At the DFT-PBE level, Hf2NS [P4/mmm] shows a density of states within about 0.2 eV of the Fermi level of 0.516 states/eV per atom and a mean Fermi velocity of 8.062 10⁵ m/s. At the LAK level, Nb3RuCN2 [I4mm] (at 2 GPa) shows a density of states within about 0.2 eV of the Fermi level of 0.516 states/eV per atom. According to DFT-PBE, PtSn4 [P4/nbm] (on the lattice of PtPb4) (remark: doubtful) has a density of states within about 0.2 eV of the Fermi level of 0.451 states/eV per atom. According to DFT (LDA), WReSe2Te2 [P3m1] has a density of states within about 0.2 eV of the Fermi level of 0.603 states/eV per atom. According to DFT (LDA), CrMn2AlN [P4/mmm] (on the lattice of CrMn2GaN) has a density of states within about 0.2 eV of the Fermi level of 0.964 states/eV per atom, a spin polarisation near the Fermi level of 6.78 % and a largest spin moment on one atom of 0.950 μB. According to DFT-PBE, TaSi4C5 [R3m] has a density of states within about 0.2 eV of the Fermi level of 0.267 states/eV per atom. According to DFT-PBEsol, GeSiCSn [R3m] (+1% uniaxial strain along [0001]) has a density of states within about 0.2 eV of the Fermi level of 0.058 states/eV per atom, an energy relative to the unstrained cell of 1.152 meV/atom and a uniaxial stress, positive in tension of 2.054 GPa. According to DFT-PBEsol, GaBBi2 [P3m1] (+1.6% biaxial strain in the (0001) plane) has a density of states within about 0.2 eV of the Fermi level of 0.225 states/eV per atom. At the DFT (LDA) level, rock-salt gallium monophosphide [Fm-3m] shows a density of states within about 0.2 eV of the Fermi level of 0.556 states/eV per atom and a mean Fermi velocity of 8.311 10⁵ m/s. At the DFT (r2SCAN) level, BiRuO3 [R3m] shows a density of states within about 0.2 eV of the Fermi level of 0.310 states/eV per atom, a spin polarisation near the Fermi level of -93.24 % and a largest spin moment on one atom of 0.798 μB. At the WC level, Ni2InSb [Pmn21] (+1.5% uniaxial strain along [010]) shows a density of states within about 0.2 eV of the Fermi level of 0.410 states/eV per atom. At the DFT (LDA) level, Zr2AgIn [P4mm] shows a density of states within about 0.2 eV of the Fermi level of 0.836 states/eV per atom and a mean Fermi velocity of 3.436 10⁵ m/s. According to DFT-PBEsol, YNbCoAu [Amm2] (at 12 GPa) (remark: doubtful: the average over energy may be far from the value at the Fermi level itself, and can even change the other way) has a density of states within about 0.2 eV of the Fermi level of 0.542 states/eV per atom. According to DFT-PBE, CuMo [P4/mmm] has a density of states within about 0.2 eV of the Fermi level of 0.711 states/eV per atom and a mean Fermi velocity of 5.536 10⁵ m/s. According to DFT-PBEsol, ZrMg [P4/mmm] (on the lattice of PdMg) has a density of states within about 0.2 eV of the Fermi level of 0.570 states/eV per atom, a mean Fermi velocity of 4.413 10⁵ m/s, an elastic constant C11 of 245.1 GPa, an elastic constant C12 of 150.4 GPa, an elastic constant C13 of 214.9 GPa and an elastic constant C33 of 178.3 GPa. According to DFT-PBE, ordered In0.25Al0.75 [Cmmm] has a density of states within about 0.2 eV of the Fermi level of 0.404 states/eV per atom and a mean Fermi velocity of 11.49 10⁵ m/s. In the lab, Ni (Fm-3m) shows a shear modulus of 75.8 GPa (293 K), a Young's modulus of 200 GPa (fcc) and a C11 of 246.5 GPa (cubic, single crystal, 298 K). At the RPBE level, face-centered cubic nickel shows a density of states within about 0.2 eV of the Fermi level of 1.707 states/eV per atom, a mean Fermi velocity of 2.769 10⁵ m/s, a spin polarisation near the Fermi level of -79.04 %, a shear modulus (Hill average) of 91.02 GPa, a Young's modulus (Hill average) of 234.0 GPa and an elastic constant C11 of 257.9 GPa. At the r2SCAN+rVV10 level, TaSi2C3 [P3m1] shows a density of states within about 0.2 eV of the Fermi level of 0.317 states/eV per atom. At the DFT-PBE level, VSi [Amm2] shows a density of states within about 0.2 eV of the Fermi level of 0.564 states/eV per atom and a mean Fermi velocity of 4.335 10⁵ m/s. At the DFT (r2SCAN) level, GaAlNP [Pmm2] (remark: doubtful) shows a density of states within about 0.2 eV of the Fermi level of 0.019 states/eV per atom. When Pd (cubic, Fm-3m) at ambient pressure is measured, the melting point is 1552 °C. According to DFT (r2SCAN), palladium (Pd) [Fm-3m] (at 3 GPa) has a density of states within about 0.2 eV of the Fermi level of 2.038 states/eV per atom, a mean Fermi velocity of 2.976 10⁵ m/s and a melting point of 1677 K. At the optB88-vdW level, Li4CuF5 [I4/mmm] shows a density of states within about 0.2 eV of the Fermi level of 0.070 states/eV per atom. According to DFT (LDA), WHfSi2 [Pmc2_1] has a density of states within about 0.2 eV of the Fermi level of 0.608 states/eV per atom. According to DFT (r2SCAN), HfMoN2 [P-6m2] has a density of states within about 0.2 eV of the Fermi level of 0.603 states/eV per atom. According to DFT-PBE, CoAs [P63/mmc] has a density of states within about 0.2 eV of the Fermi level of 0.670 states/eV per atom, a Drude plasma energy (mean over directions) of 5.550 eV, a Drude plasma energy (in the basal plane) of 5.796 eV, a Drude plasma energy (along c) of 5.023 eV, a resistivity times mean free path, ρλ (mean over directions) of 8.291 10⁻¹⁶ Ω m² and a resistivity times mean free path, ρλ (in the basal plane) of 7.623 10⁻¹⁶ Ω m². At the DFT-PBEsol level, C2Si3 [Cm] shows a density of states within about 0.2 eV of the Fermi level of 0.129 states/eV per atom. At the DFT (r2SCAN) level, MoAl3 [P4/mmm] (on the lattice of CoAl3) shows a density of states within about 0.2 eV of the Fermi level of 0.450 states/eV per atom and a mean Fermi velocity of 5.942 10⁵ m/s. According to RPBE, TaMoGeSi3 [Amm2] has a density of states within about 0.2 eV of the Fermi level of 0.267 states/eV per atom. According to DFT-PBEsol, NiAs-type nickel sulphide has a density of states within about 0.2 eV of the Fermi level of 0.621 states/eV per atom. According to DFT-PBEsol, TiAu2 [I4/mmm] has a density of states within about 0.2 eV of the Fermi level of 0.607 states/eV per atom, a mean Fermi velocity of 2.050 10⁵ m/s, a spin polarisation near the Fermi level of 31.94 % and a largest spin moment on one atom of 0.227 μB. At the AM05 level, NbMoN2 [P-3m1] shows a density of states within about 0.2 eV of the Fermi level of 0.382 states/eV per atom. According to DFT-PBE, Ag2PbSnS4 [C2/m] has a density of states within about 0.2 eV of the Fermi level of 0.231 states/eV per atom.